Sn_5 on unpassivated Ge(100) p(2×2) (buckled-dimer reconstruction) (lowest form found, unreacted with the surface) was studied in rev-vdW-DF2 (remark: the same calculation in r2SCAN+rVV10 missed its lab check; the program warned about an electronic state; the flat form isn't level), where its average binding energy per atom of the supported cluster, free-atom reference (positive = bound) equals 3.40 eV.